DFT results

According to HSE06, the (Vac_{Ga} + W_{In}) complex in InGaZnO4 (P2/m, no. 10) (with its cations ordered, in its lowest form at each charge) (remark: the supercell may bias an open shell's anisotropy; not checked against measurements) has a change in formation energy at a hydrostatic volume change of -1.5% (charge +1, Fermi level at the valence band top) of 44 meV, a change in formation energy at a hydrostatic volume change of +1.5% (charge +1, Fermi level at the valence band top) of -106 meV, a change in formation energy at +2% biaxial strain in the (001) plane (charge +1, Fermi level at the valence band top) of 7 meV, a change in formation energy at -1% strain under uniaxial stress along [100] (charge +1, Fermi level at the valence band top) of -18 meV and a change in formation energy at +1% strain under uniaxial stress along [100] (charge +1, Fermi level at the valence band top) of 8 meV.
According to HSE06, the (F_{i} + C_{i}) complex in diamond cubic Si (in its lowest form at each charge) has a change in formation energy at a hydrostatic volume change of -1.5% (charge -1, Fermi level at the valence band top) of 127 meV, a change in formation energy at a hydrostatic volume change of +1.5% (charge -1, Fermi level at the valence band top) of -125 meV, a change in formation energy at -2% biaxial strain in the (001) plane in the most favourable orientation (charge -1, Fermi level at the valence band top) of -240 meV, a change in formation energy at +2% biaxial strain in the (001) plane in the most favourable orientation (charge -1, Fermi level at the valence band top) of -554 meV, a change in formation energy at -1% strain under uniaxial stress along [110] in the most favourable orientation (charge -1, Fermi level at the valence band top) of -146 meV and a change in formation energy at +1% strain under uniaxial stress along [110] in the most favourable orientation (charge -1, Fermi level at the valence band top) of -157 meV.
At the HSE06 level, a Fe_{Si} center in sinoite (Si2N2O) (in its lowest form at each charge) (remark: the supercell may bias an open shell's anisotropy; not checked against measurements) shows a change in formation energy at a hydrostatic volume change of -1.5% (charge -1, Fermi level at the valence band top) of 149 meV, a change in formation energy at a hydrostatic volume change of +1.5% (charge -1, Fermi level at the valence band top) of -157 meV, a change in formation energy at -2% biaxial strain in the (001) plane (charge -1, Fermi level at the valence band top) of 330 meV, a change in formation energy at +2% biaxial strain in the (001) plane (charge -1, Fermi level at the valence band top) of -403 meV, a change in formation energy at -1% strain under uniaxial stress along [100] (charge -1, Fermi level at the valence band top) of 89 meV and a change in formation energy at +1% strain under uniaxial stress along [100] (charge -1, Fermi level at the valence band top) of -100 meV.
At the HSE06 level, the (H_{i} + Ti_{Al}) complex in w-AlN (in its lowest form at each charge) (remark: not checked against measurements) shows a change in formation energy at a hydrostatic volume change of -1.5% (charge 0) of 110 meV, a change in formation energy at a hydrostatic volume change of +1.5% (charge 0) of -107 meV, a change in formation energy at -2% biaxial strain in the (001) plane (charge 0) of 174 meV, a change in formation energy at +2% biaxial strain in the (001) plane (charge 0) of -197 meV, a change in formation energy at -1% strain under uniaxial stress along [100] in the most favourable orientation (charge 0) of 25 meV and a change in formation energy at +1% strain under uniaxial stress along [100] in the most favourable orientation (charge 0) of -38 meV.
According to HSE06, a Be_{C} center in 4H-SiC (P6_3mc, no. 186) (in its lowest form at each charge) (remark: not checked against measurements) has a change in formation energy at a hydrostatic volume change of -1.5% (charge -1, Fermi level at the valence band top) of 212 meV, a change in formation energy at a hydrostatic volume change of +1.5% (charge -1, Fermi level at the valence band top) of -212 meV, a change in formation energy at -2% biaxial strain in the (001) plane (charge -1, Fermi level at the valence band top) of 306 meV, a change in formation energy at -1% strain under uniaxial stress along [100] in the most favourable orientation (charge -1, Fermi level at the valence band top) of -58 meV and a change in formation energy at +1% strain under uniaxial stress along [100] in the most favourable orientation (charge -1, Fermi level at the valence band top) of -173 meV.
According to PBEsol, a S_{N} center in rock-salt TiN (Fm-3m, no. 225) (remark: not checked against measurements) has a change in formation energy at a hydrostatic volume change of -1.5% of 301 meV, a change in formation energy at a hydrostatic volume change of +1.5% of -294 meV, a change in formation energy at -2% biaxial strain in the (001) plane of 686 meV, a change in formation energy at +2% biaxial strain in the (001) plane of -589 meV, a change in formation energy at -1% strain under uniaxial stress along [100] of 139 meV and a change in formation energy at +1% strain under uniaxial stress along [100] of -125 meV.
At the HSE06 level, the (H_{i} + Cu_{Zn}) complex in zincite (ZnO) (in its lowest form at each charge) (remark: not checked against measurements) shows a change in formation energy at a hydrostatic volume change of -1.5% (charge 0) of 91 meV, a change in formation energy at a hydrostatic volume change of +1.5% (charge 0) of -94 meV, a change in formation energy at +2% biaxial strain in the (001) plane (charge 0) of -213 meV, a change in formation energy at -1% strain under uniaxial stress along [100] in the most favourable orientation (charge 0) of 23 meV and a change in formation energy at +1% strain under uniaxial stress along [100] in the most favourable orientation (charge 0) of -35 meV.
At the HSE06 level, the (H_{i} + F_{i}) complex in baddeleyite-type HfO2 (in its lowest form at each charge) (remark: the supercell may bias an open shell's anisotropy; not checked against measurements) shows a change in formation energy at a hydrostatic volume change of -1.5% (charge +1, Fermi level at the valence band top) of 32 meV, a change in formation energy at a hydrostatic volume change of +1.5% (charge +1, Fermi level at the valence band top) of -45 meV, a change in formation energy at -2% biaxial strain in the (001) plane (charge +1, Fermi level at the valence band top) of 103 meV, a change in formation energy at +2% biaxial strain in the (001) plane (charge +1, Fermi level at the valence band top) of -122 meV, a change in formation energy at -1% strain under uniaxial stress along [100] (charge +1, Fermi level at the valence band top) of -38 meV and a change in formation energy at +1% strain under uniaxial stress along [100] (charge +1, Fermi level at the valence band top) of 32 meV.
According to HSE06, the (N_{O} + N_{O}) complex in sapphire (Al2O3) (in its lowest form at each charge) (remark: the supercell may bias an open shell's anisotropy; not checked against measurements) has a change in formation energy at a hydrostatic volume change of -1.5% (charge +1, Fermi level at the valence band top) of 133 meV, a change in formation energy at a hydrostatic volume change of +1.5% (charge +1, Fermi level at the valence band top) of -135 meV, a change in formation energy at -2% biaxial strain in the (001) plane (charge +1, Fermi level at the valence band top) of 378 meV, a change in formation energy at +2% biaxial strain in the (001) plane (charge +1, Fermi level at the valence band top) of -207 meV, a change in formation energy at -1% strain under uniaxial stress along [100] in the most favourable orientation (charge +1, Fermi level at the valence band top) of 46 meV and a change in formation energy at +1% strain under uniaxial stress along [100] in the most favourable orientation (charge +1, Fermi level at the valence band top) of -50 meV.
According to HSE06, an Al_{Si} center in alpha-quartz SiO2 (in its lowest form at each charge) (remark: not checked against measurements) has a change in formation energy at a hydrostatic volume change of -1.5% (charge -1, Fermi level at the valence band top) of 32 meV, a change in formation energy at a hydrostatic volume change of +1.5% (charge -1, Fermi level at the valence band top) of -34 meV, a change in formation energy at -2% biaxial strain in the (001) plane (charge -1, Fermi level at the valence band top) of 89 meV, a change in formation energy at +2% biaxial strain in the (001) plane (charge -1, Fermi level at the valence band top) of -105 meV, a change in formation energy at -1% strain under uniaxial stress along [100] in the most favourable orientation (charge -1, Fermi level at the valence band top) of 5 meV and a change in formation energy at +1% strain under uniaxial stress along [100] in the most favourable orientation (charge -1, Fermi level at the valence band top) of -44 meV.
According to PBEsol, a Li_{Al} center in θ-CuAl2 (I4/mcm, no. 140) (remark: not checked against measurements) has a change in formation energy at a hydrostatic volume change of -1.5% of -9 meV, a change in formation energy at a hydrostatic volume change of +1.5% of 5 meV, a change in formation energy at -2% biaxial strain in the (001) plane of 14 meV, a change in formation energy at +2% biaxial strain in the (001) plane of -62 meV, a change in formation energy at -1% strain under uniaxial stress along [100] of 3 meV and a change in formation energy at +1% strain under uniaxial stress along [100] of -9 meV.
According to HSE06, a Ca_{Ga} center in hexagonal GaN (in its lowest form at each charge) (remark: not checked against measurements) has a change in formation energy at a hydrostatic volume change of -1.5% (charge -1, Fermi level at the valence band top) of 211 meV, a change in formation energy at a hydrostatic volume change of +1.5% (charge -1, Fermi level at the valence band top) of -208 meV, a change in formation energy at -2% biaxial strain in the (001) plane (charge -1, Fermi level at the valence band top) of 409 meV, a change in formation energy at +2% biaxial strain in the (001) plane (charge -1, Fermi level at the valence band top) of -590 meV, a change in formation energy at -1% strain under uniaxial stress along [100] in the most favourable orientation (charge -1, Fermi level at the valence band top) of 34 meV and a change in formation energy at +1% strain under uniaxial stress along [100] in the most favourable orientation (charge -1, Fermi level at the valence band top) of -113 meV.
At the HSE06 level, Mn on Si's site in zinc-blende SiGe (F-43m) (an ordered alloy, in its lowest form at each charge) (remark: not checked against measurements) shows a change in formation energy at a hydrostatic volume change of -1.5% (charge -2, Fermi level at the valence band top) of 70 meV, a change in formation energy at a hydrostatic volume change of +1.5% (charge -2, Fermi level at the valence band top) of -72 meV, a change in formation energy at -2% biaxial strain in the (001) plane in the most favourable orientation (charge -2, Fermi level at the valence band top) of -98 meV, a change in formation energy at +2% biaxial strain in the (001) plane in the most favourable orientation (charge -2, Fermi level at the valence band top) of -490 meV, a change in formation energy at -1% strain under uniaxial stress along [110] in the most favourable orientation (charge -2, Fermi level at the valence band top) of -116 meV and a change in formation energy at +1% strain under uniaxial stress along [110] in the most favourable orientation (charge -2, Fermi level at the valence band top) of -116 meV.
At the HSE06 level, interstitial H next to interstitial O in HfZrO4 (Pc) (an ordered alloy, in its lowest form at each charge) (remark: not checked against measurements) shows a change in formation energy at a hydrostatic volume change of -1.5% (charge +1, Fermi level at the valence band top) of 169 meV, a change in formation energy at a hydrostatic volume change of +1.5% (charge +1, Fermi level at the valence band top) of -176 meV, a change in formation energy at -2% biaxial strain in the (001) plane (charge +1, Fermi level at the valence band top) of 159 meV, a change in formation energy at +2% biaxial strain in the (001) plane (charge +1, Fermi level at the valence band top) of -167 meV, a change in formation energy at -1% strain under uniaxial stress along [100] (charge +1, Fermi level at the valence band top) of 56 meV and a change in formation energy at +1% strain under uniaxial stress along [100] (charge +1, Fermi level at the valence band top) of -52 meV.
At the RPBE level, a Be_{Co} center in hcp Co (remark: this method missed its lab check) shows a change in formation energy at a hydrostatic volume change of -1.5% of -57 meV, a change in formation energy at a hydrostatic volume change of +1.5% of 53 meV, a change in formation energy at -2% biaxial strain in the (001) plane of -141 meV, a change in formation energy at +2% biaxial strain in the (001) plane of 86 meV, a change in formation energy at -1% strain under uniaxial stress along [100] of -20 meV and a change in formation energy at +1% strain under uniaxial stress along [100] of 13 meV.
According to PBEsol, a Sb_{Si} center in B20 CoSi (remark: a doubtful electronic state; not checked against measurements) has a change in formation energy at a hydrostatic volume change of -1.5% of 218 meV, a change in formation energy at a hydrostatic volume change of +1.5% of -210 meV, a change in formation energy at -2% biaxial strain in the (001) plane of 369 meV, a change in formation energy at +2% biaxial strain in the (001) plane of -326 meV, a change in formation energy at -1% strain under uniaxial stress along [100] of 64 meV and a change in formation energy at +1% strain under uniaxial stress along [100] of -61 meV.